DFT results

r2SCAN+rVV10 run on otherwise H-passivated Si(110) surface, reaction SiHCl3(g) → SiHCl2* + Cl* (dissociative adsorption; SiHCl2 goes to the Ge atom and Cl to the Si atom) at two bonded surface atoms (bare Si and bare Ge), lateral cell area of 1.25 nm² finished: Si-Ge distance at the transition state (a bond that the reaction forms) = 2.97 Å, Cl-Si distance at the transition state (a bond that the reaction forms) = 2.37 Å, Si-Cl distance at the transition state (a bond that the reaction breaks) = 2.21 Å, lower bound on the transition state's imaginary frequency = 90 cm-1